{"formula": "LiInBr2I2", "sg": "P2/m", "xc": "HSE06@PBE", "theoretical min. direct gap [eV]": 2.549}